Calculated properties

When an N atom (in C6H20N4Ta; bonded to 2 C and Ta; one of 3 alike) of the adsorbed product of the step N-Ta(NMe2)4* + NH3 → N-Ta(NH2)(NMe2)3* + HNMe2 (earlier: Ta(NMe2)5 binds at N-H and loses NMe2 as HNMe2) on β-Si3N4(0001) surface with 6.0 NH2 and 6.0 NH groups per nm² (surface concentration Γ = 0.67 nm⁻²) is calculated with r2SCAN on r2SCAN+rVV10 geometries (remark: the product may have lower forms), the Bader charge of N (ground state) is -1.23 e, the Bader charge of N (with the core hole, counting its charge) is -1.18 e, the adsorbate's gain of Bader electrons with the core hole (which overstates the charge transfer) is 0.15 and the range of the initial-state N 1s shifts over the like atoms (highest less lowest) is 0.11 eV.